PBEsol on HSE06 geometries run on MgO in Fm-3m, Cu on Mg's site, charge +1, spin 1, about Oh symmetry, nucleus: Mg with 6 O at 2.08 to 2.11 Å, 2.98 Å from the atom with the most spin, mean of 12 alike (remark: the isotropic part lacks core polarization) finished: ²⁵Mg Fermi contact term a_iso = 0.47 MHz, anisotropic ²⁵Mg hyperfine coupling constant b (A∥ = a + 2b) = -0.11 MHz